First-principles data

When an In atom (bonded to 4 O and 1 H; to 5 O without the defect; 1.97 Å from the defect) at an O vacancy holding one H (charge +1; as H on metal; the missing O was bonded to 3 In and 1 Ga; nearest metals In at 2.1 Å, In at 2.1 Å, Ga at 2.4 Å, In at 2.6 Å and In at 3.6 Å) in amorphous InGaO_x (In/Ga = 3/1) is calculated with HSE06 on r2SCAN geometries (remark: such values missed their lab check, which had only other elements; a learned potential made the glass), the C_Q(¹¹⁵In) is -215 MHz.